## bare amorphous Al2O3, (dimethylamino)trimethylsilane adsorbed, 1.11 nm² cell, gas at 10 Pa
transition-state theory on r²SCAN+rVV10 results
remark: one patch of a glass that a learned potential made
common logarithm of the fraction of sites occupied by the intact molecule at equilibrium at 250 °C, disregarding reactions: 0.0